Computed values

| Compound | Symmetry | Case | experimental value | Functional | Remark | Result |
|---|---|---|---|---|---|---|
| Ti2MnIr2NiAl2 | P-4m2 | Au substituting for Ir (site 1 of 2), 1 in 8 | - | HISS | - | density of states within about 0.4 eV of the Fermi level 0.208 states/eV per atom |
| Mn7N2Pd | P4/mmm, tetragonal | substitutional chlorine impurity at the nitrogen site (Cl_N), 1 out of 8 | - | GGA-PBEsol | doubtful | density of states within about 0.4 eV of the Fermi level 0.939 states/eV per atom; spin polarisation near the Fermi level -19.47 %; net spin moment of the cell 25.39 μB; largest spin moment on one atom 2.993 μB |
| Ca2SOCl2 | C2 | - | - | HSE06+D3 | - | volume 23.1 Å³ per atom |
| RbNiBr3 | P63/mmc | (10-10) surface, 12.5 Å film | - | r²SCAN+rVV10 | not the ground state | largest spin moment on one atom 1.543 μB |
| Ga3La2NiPt4 | C222, orthorhombic | - | - | OFR2 | - | density of states within about 0.4 eV of the Fermi level 0.657 states/eV per atom |
| Rb2LiCdF6 | Fm-3m | neutral Li-on-Cd antisite, 40-atom cell | - | r2SCAN meta-GGA | - | mean outward shift of the defect site's first shell of neighbours -0.006 Å; largest shift of a host atom 0.107 Å |
| (100) beta-BW surface | - | film thickness 4.7 Å | - | GGA-PBEsol | - | density of states within about 0.2 eV of the Fermi level 0.672 states/eV per atom |
| Au5Pd4 | Immm, orthorhombic | - | - | r2SCAN meta-GGA | - | volume 16.3 Å³ per atom |
| tetragonal BH4Na | P4_2/nmc, tetragonal | - | BH4Na (face-centred cubic, Fm-3m): formation enthalpy = -43.8 kcal/mol (298 K) | r2SCAN meta-GGA | - | formation energy -0.39 eV per atom |
| (010) Se3Y2 surface | C2/c, monoclinic | film thickness 12.0 Å | - | mBEEF | - | ionization potential 6.06 eV |
| TiHfZr7 | P-6m2 | - | - | OFR2 | - | formation energy 0.01 eV per atom |
| CuGaO8Sn3 | Cm, monoclinic | neutral tin vacancy (V_Sn) (site 2 of 2), 26-atom supercell, referenced to the pure elements | - | HSE06 hybrid DFT | doubtful: it includes the strain energy of another functional's geometry | formation energy 7.97 eV |
| (0001) AuCo2Sc4 surface | R-3m, rhombohedral | film thickness 14.2 Å | - | r²SCAN+rVV10 | - | surface energy 1.42 J/m² |
| Sr2Pd3ZnAlGa3 | Cm | - | - | HSE06 hybrid DFT | - | density of states within about 0.4 eV of the Fermi level 0.437 states/eV per atom; energy of mixing from Sr2Pd3ZnGa4 and Sr2Pd3ZnAl4 in the P-4m2 structure -1.006 meV/atom |
| (001) Ag4Cu surface | C2/c, monoclinic | film thickness 6.9 Å | - | GGA-PBEsol | - | surface energy 1.05 J/m² |
| RuZnSn4 | I4/mcm | - | - | r²SCAN+D3(BJ) | doubtful | density of states within about 0.4 eV of the Fermi level 0.258 states/eV per atom |